Simulation summary

Zr diffusion along the coincidence interface of Ir(111) with O-terminated α-quartz SiO2(0001), matched at 13:4 surface cells, rotated by 13.9°, SiO2 strained by -0.4% and -0.4% / PBEsol (remark: the same calculation in r2SCAN missed its lab check; an idealized interface) / activation energy for migration of the Zr–vacancy pair on Ir sites along [-101] 3.37 eV / activation energy for migration of the Zr–vacancy pair on Ir sites along [1-21] 3.37 eV
initially bare Ru(10-10), after adsorbing 17.4 N per nm², 0.92 nm² cell / r2SCAN+rVV10 (remark: a rebuilt layer, which a real surface needn't reach; r2SCAN+rVV10's magnetism here may be an artefact) / mean Bader charge of added N bonded to 3 Ru -0.90 e / mean length of the N-Ru bonds formed by added N with Ru coordination number 3 1.914 angstrom
Pd in place of one Al atom 5.3 Å below the Al-terminated Al3Ta(110) surface / BEEF-vdW on rescaled rev-vdW-DF2 geometries (remark: the same calculation in rev-vdW-DF2 missed its lab check on pure metals) / energy to replace one aluminum atom with palladium using the elemental solids as reservoirs -0.16 eV
ZnTe (F-43m) with Ga on 1.56% of the Zn sites (2.8×10²⁰ cm⁻³), periodic array of neutral dopants, at the undoped r2SCAN+rVV10 lattice, no spin-orbit coupling / TASK on r2SCAN geometries (remark: not checked against measurements) / v_doped/v_undoped (conduction band velocity, supercell folding corrected, at the filling level for one electron per dopant) 0.99 / fraction of spectral weight remaining in the unfolded conduction band at the one-electron-per-dopant filling level 93 % / Ga contribution to the conduction band at the energy reached by filling it with one electron per dopant 0.4 % / contribution of the replaced host atom to the conduction band before doping, at the Fermi level for one electron per dopant 0.8 %
wurtzite GaN (P6_3mc), complex of Si at the Ga position and Ca at the Ga position, lowest-energy structure taken separately for each charge / HSE06 (remark: not checked against measurements) / lowest eigenvalue of the elastic dipole tensor in charge state 0 (positive for lattice expansion) 2.8 eV / intermediate eigenvalue of the elastic dipole tensor in charge state 0 (positive for lattice expansion) 6.4 eV / elastic dipole tensor, max. principal value (q = 0, > 0 for expansion) 10.3 eV
amorphous oxide of Ga and Zn in the atomic ratio 5:1, Ga atom (bonded to 5 O; to 6 O without the defect; 3.35 Å from the defect) at an O vacancy (charge 0; the missing O was bonded to 3 Ga; nearest metals Ga at 1.5 Å, Ga at 1.5 Å, Ga at 2.0 Å, Ga at 3.2 Å and Zn at 3.3 Å) / HSE06 on r2SCAN geometries (remark: such values missed their lab check; a learned potential made the glass) / ⁷¹Ga quadrupolar coupling constant C_Q 25.0 MHz
SiH2Cl2 on an initially clean TiO2(001) surface, anatase polymorph, coverage 0.78 per nm², reacted: split into SiH2Cl (on O and Ti) and Cl (on Ti), 1 Si-Cl bond opened / HSE06-D3//r2SCAN+rVV10 (remark: not checked against measurements; the real surface's reconstruction is left out; the surface is metastable, as it has a lower form; other products may be lower) / energy of reactive adsorption from the gas phase, negative for exothermic adsorption -2.90 eV
wurtzite AlN, complex of Zn at the Al position and Ga at the Al position, charge 0, spin 1/2, about Cs symmetry, nucleus: Al with 4 N at 1.87 to 1.90 Å, 1.9 Å from the atom with the most spin, mean of 2 alike / DD-PBE0 on HSE06 geometries (remark: the isotropic part lacks core polarization) / isotropic hyperfine parameter a for ²⁷Al -23.3 MHz / ²⁷Al anisotropic hyperfine constant b (A∥ = a + 2b) 1.06 MHz
alpha-Al2O3 (R-3c), Os on Al's site, charge +2, spin 3/2, about C3 symmetry, nucleus: Al with 6 O at 1.84 to 1.96 Å, 3.33 Å from the atom with the most spin, mean of 3 alike / HSE06 (remark: the isotropic part lacks core polarization) / isotropic hyperfine parameter a for ²⁷Al 3.40 MHz / ²⁷Al anisotropic hyperfine constant b (A∥ = a + 2b) 0.85 MHz
hydroxylated m-HfO2(-111) surface with terminal OH, bridging OH and H2O coverages of 2.3, 2.3 and 2.3 nm⁻², surface Hf atom (bonded to 7 O, and to O of the adsorbate; 2.3 Å below the adsorbate-free surface's top heavy atom) beside adsorbed atomic O, θ = 0.76 nm⁻² / r2SCAN+rVV10 / Hf-O bond length (min) 2.05 angstrom / longest Hf–O bond length 2.31 angstrom / Hf–O(ads) bond length 2.42 angstrom
amorphous Si2N2O terminated with 1.7 NH2, 3.4 OH and 3.4 NH per nm², C atom (bonded to 3 H and Al; one of 3 alike) of intact adsorbed AlMe3, θ = 0.85 nm⁻² / r2SCAN ΔSCF on r2SCAN+rVV10 geometries (remark: not checked against measurements; one small patch, and a learned potential made the glass; the surface is metastable, as it has a lower form) / C 1s binding energy shift relative to C bonded to 3 H and Al in gas-phase trimethylaluminum -1.58 eV / C 1s core-level shift in the initial-state approximation, referenced to C bonded to 3 H and Al in gaseous Al(CH3)3 -0.59 eV / ΔBE_final(C 1s) vs. gas-phase AlMe3, C with 3 H and Al neighbours -0.99 eV
SiO2 on Si(110), Si atom (bonded to 3 O at 1.62 to 1.63 Å and 1 Si at 2.55 Å; 1.3 Å from the defect's centre; 5.3 Å into the amorphous SiO2 from the other interface) at an O vacancy (charge 0; 5.5 Å into the amorphous SiO2 from the interface) in a stack / r2SCAN ΔSCF on HSE06 geometries (remark: atoms' shifts narrowly missed their lab check; one small model of the interface; the frozen core made Si's shifts 12% too large in test molecules; includes this model's interface dipole) / Si 2p core-level shift relative to the mean binding energy inside defect-free Si 3.57 eV
rearranged form of fluorinated β-Ga2O3(010), with terminal F and bridging F, recoil ejection of GaF from the surface, outward-normal kick to the whole GaF group incl. shared ligands, 2 Ga-O, 3 Ga-F and 1 F-Ga bonds to the surface, Ga 1.57 Å below the highest atom, 1.37 nm² cell, 0 K / r2SCAN+rVV10 on r2SCAN geometries (remark: not checked against measurements) / frozen-geometry removal energy E_rem of neutral GaF 11.04 eV
amorphous In-Ga-Zn-O (In:Ga:Zn = 5:1:6), O atom (bonded to 4 Zn; 2.50 Å from the defect) at an O vacancy holding two H (charge 0; as two H on metals; the missing O was bonded to 4 Zn; nearest metals Zn at 1.9 Å, Zn at 1.9 Å, Zn at 1.9 Å, Zn at 2.2 Å and Ga at 3.5 Å) / HSE06 on r2SCAN geometries (remark: such values missed their lab check; a learned potential made the glass) / ¹⁷O quadrupole coupling C_Q (eQV_zz/h) 1.25 MHz
PtAl2 (Fm-3m), fluorite, under uniaxial compressive stress in the [100] direction / r2SCAN (remark: past the first instability in r2SCAN) / relative volume change at 12% compressive strain -3.7 % / relative volume change at 14% compressive strain -4.6 % / relative volume change at 16% compressive strain -5.4 % / relative volume change at 18% compressive strain -6.1 % / relative volume change at 20% compressive strain -6.7 % / relative volume change at 22% compressive strain -7.6 %
elementary step SiH2Cl2* → SiH2Cl* + Cl* on the Pt-precovered (17.7 per nm²) Si-terminated PtSi(011) surface, axes b < a < c, in-plane cell area 1.58 nm² / harmonic transition-state theory on optB88-vdW//rev-vdW-DF2 (remark: the same calculation in rev-vdW-DF2 missed its lab check on clean surfaces' barriers; an adsorbed state may be short-lived; the path may rise further; only an estimate, as no saddle converged; further bonds break past the saddle) / base-10 logarithm of the per-site reverse rate constant in s⁻¹ at 300 °C and unit coverages 5.8
reaction Ir(EtCp)(chd)* → Ir(cyclo[C(CHCH3)CHCHCHCH])(chd)* + H* on Ir(211) precovered with 7.7 CO per nm², 1.82 nm² cell, chd: 1,3-cyclohexadiene / harmonic transition-state theory on optB88-vdW//rev-vdW-DF2 (remark: the same calculation in rev-vdW-DF2 missed its lab check on clean surfaces' barriers; an adsorbate's ring lies on the surface, and has nearly left its metal; the barrier may be far too high, as the path may not begin at the reactant's lowest pose; may be too fast, as any rise to the separated fragments isn't counted) / log10 k_fwd (s⁻¹) at 200 °C -4.1 / log10 k_fwd (s⁻¹) at 300 °C -1.2 / log10 k_fwd (s⁻¹) at 400 °C 0.8
oxygen vacancy (V_O) in amorphous indium gallium oxide with In:Ga = 1:5, 180-atom supercell, sample 6 / r2SCAN + transition-state theory (remark: a learned potential made the glass; not checked against measurements; corrected for the glass's own relaxation) / base-10 logarithm of the diffusivity prefactor D0 in cm²/s in the +2 charge state, 100–400 °C -0.6
B1 MgO, Rh at the Mg position, charge +2, spin 1/2, about D4h symmetry, nucleus: Rh with 6 O at 1.99 to 2.04 Å, part of the defect and with the most spin / PBEsol on HSE06 geometries (remark: transition-metal guests' couplings missed their lab check; the orbital term is left out, and may be large) / isotropic hyperfine constant a_iso of rhodium-103 26.0 MHz / anisotropic ¹⁰³Rh hyperfine constant b (A∥ = a + 2b) 21.2 MHz
polar o-phase (Pca21) ZrO2 (001) layer between two grounded Si-terminated WSi2 (001) contacts, 8 cation planes thick, tetragonal WSi2 strained to fit the film, abrupt single-domain model, polarization counted from cubic fluorite, polarized from bottom to top, with one O moved from the film's outermost layer into the electrode at the bottom interface, one per 53 Å², neutral cell, planes counted from the interface that the polarization points away from / r2SCAN+rVV10 (remark: not checked against measurements) / change in band position relative to the Fermi level in cation plane 1 on introducing the defect -0.13 eV / change in band position relative to the Fermi level in cation plane 2 on introducing the defect -0.15 eV / change in band position relative to the Fermi level in cation plane 3 on introducing the defect -0.12 eV / change in band position relative to the Fermi level in cation plane 4 on introducing the defect -0.10 eV / change in band position relative to the Fermi level in cation plane 5 on introducing the defect -0.07 eV / change in band position relative to the Fermi level in cation plane 6 on introducing the defect -0.05 eV
inward diffusion of N at the stepped Rh(211) surface, 1.4 N atoms/nm², from its most stable site up to 2.15 Å deep to that 2.15 to 4.3 Å deep / r2SCAN+rVV10 on rescaled rev-vdW-DF2 geometries (remark: not checked against measurements; the slab may have a lower magnetic state; not the effective barrier, as the route passes a lower minimum that would trap the atom) / energy of the saddle point relative to the starting site, without zero-point energy 2.34 eV
amorphous oxide of Ga and Zn in the atomic ratio 1:1, 11 O atoms (those within 4 Å of the defect) at an O vacancy (charge 0; the missing O was bonded to 2 Ga and 1 Zn; nearest metals Ga at 1.2 Å, Ga at 1.6 Å, Zn at 2.1 Å, Zn at 2.8 Å and Ga at 3.2 Å) / r2SCAN (remark: not checked against measurements; a learned potential made the glass) / mean O 1s binding energy shift in the initial-state approximation, relative to the same atoms without the defect -0.08 eV
Si0.5Ge0.5(100)-(2×1) with one Cl per dimer atom, etch step Cl(g) → Cl (on the site's own Ge), with none of the surface's bonds parted, though Ge-Ge is stretched to 3.0 Å (the first reaction of Cl• near the Ge-Si dimer bond of (*Ge)2(*SiCl)GeCl), one Ge whose initial neighbour distances are Cl 2.16, Ge 2.44, Ge 2.45, Si 2.47 Å, in a 1.22 nm² cell / r2SCAN+rVV10 (remark: not checked against measurements; a structure isn't fully relaxed; its electronic state is in doubt; one random arrangement of the alloy; without the halogen atom's spin-orbit coupling) / reaction energy relative to the separated reactants -1.41 eV
Mo3Al (Pm-3n), He bound to the Al vacancy, He coordinated by 12 Mo / r2SCAN / net Bader charge of helium -0.13 e / Bader atomic volume of helium 5.1 Å^3